Al₂CaSb₂O₇ [R32, no. 155]
functional: r2SCAN+rVV10
density: 4.16 g/cm³
energy relative to competing phases: 78 meV per atom
atomisation energy per atom: 5.48 eV/atom

InCs₃F₆ [Fm3̄m, no. 225]
functional: HSE
computed band gap: 7.2 eV

SnPtSc [P6̄2c, no. 190], (101̄1) facet
functional: r²SCAN
surface energy: 1.2 J m⁻²

IrLiGe₄ [I4/mcm, no. 140]
functional: r2SCAN+rVV10
G: 88 GPa
E: 207 GPa

Ir₈Fe₃ [C2/m, no. 12]
functional: r²SCAN
remark: 78% if the elements aren't told apart
Wulff area ratio A_{hkl}/A_total for the dominant form: 41 %

Ni₇CoGe₈ [P1̄, no. 2]
functional: r²SCAN
G: 70 GPa
E: 181 GPa

WTi₁₅Pb₁₆O₄₈ [I4mm, no. 107]
functional: HSE
computed band gap: 0.0 eV

Ta₇Y₈Sr₁₆SbO₄₈ [I4/m, no. 87]
functional: HSE
computed band gap: 5.5 eV